(001) InLiSi2O6 surface (C2/c), 7.6 Å thin film by hybrid DFT (HSE06) → ionization energy 7.1 eV
(010) InCsBr3 surface (P-1), 22.5 Å thin film by TPSS → ionization energy 5.9 eV
(100) NbNaKOF5 surface (P4/nmm), 6.0 Å thin film by DFT (PBEsol) → ionization energy 8.0 eV
(010) R-Nb2O5 surface (C2/m), 9.6 Å thin film by N12 → ionization energy 6.3 eV; vs observed: Nb2O5 (phase not stated): ionisation energy 7.79 eV